DFT results

According to r²SCAN, Ta$_{3}$TiMo$_{2}$Pt$_{2}$ [I4mm, tetragonal] has a ΔH$_{f}$ of -0.48 eV atom⁻¹.
At the r²SCAN level, a neutral O vacancy (4-fold site) in CaMgTi2O6 [R3] (40-atom cell, from the pure elements) shows a defect formation enthalpy ΔH$_{f}$ of 6.06 eV.